Computed values

DFT-r2SCAN gives B1 BaO a computed band-gap energy of 2.37 eV. In the lab, it shows a band gap of 3.8 eV (cubic, 300 K).
DFT (LDA) predicts that rhombohedral BiYCd2O6 [#146] has a computed band-gap energy of 1.13 eV.
DFT-HSE06 predicts that tetragonal Ga2IrRu [#123] has a computed band-gap energy of 0.00 eV.
DFT-HSE06 predicts that ferroelectric orthorhombic HfO2 (+2.4% shear deformation between [100] and [010]) has a computed band-gap energy of 6.00 eV. In experiments on HfO2 (phase not stated), the band gap is 6.0 eV (gate dielectric).
DFT-r2SCAN predicts that orthorhombic SnInF5 [#71] (biaxial ε∥ = -1.5%, (001) plane) has a computed band-gap energy of 2.34 eV.
AM05 predicts that rhombohedral Al2GaScN4 [#160] (biaxial ε∥ = +2.25%, (0001) plane) has a computed band-gap energy of 2.59 eV.
mTASK predicts that V4MoAl [P4/mmm] (at 4 GPa) has a computed band-gap energy of 0.00 eV.
B1WC gives GaIn2AlN4 [Cmmm] (on the lattice of ScIn2AlN4) a computed band-gap energy of 1.43 eV.